DFT results

PBE+D3 predicts that trigonal GaIn3Se4 (P3m1, no. 156) (uniaxial strain ∥ [0001]: -0.5%) has a calculated min. direct gap of 0.295 eV. HSE06@PBE predicts that cubic lanthana (Ia-3, no. 206) has a calculated min. direct gap of 5.304 eV. In experiments on La2O3 (C-form, Ia-3), the optical gap is 5.6 eV (film, onset of strong absorption, UV absorption edge). LDA (VWN) gives tetragonal InCsS2 (I4/mcm, no. 140) a calculated min. direct gap of 1.972 eV. PBE+D3 gives monoclinic Si2GeO6 (C2, no. 5) (ε_biax = +2.4% in the (001) plane) a calculated min. direct gap of 4.686 eV.